DFT results

Bi2MgGa [P4/mmm] / HSE06 (remark: doubtful: it includes the strain energy of another functional's geometry) / excess enthalpy over a mechanical mixture of Pm-3m GaBi3 and Pm-3m GaMg3 -64.29 meV/atom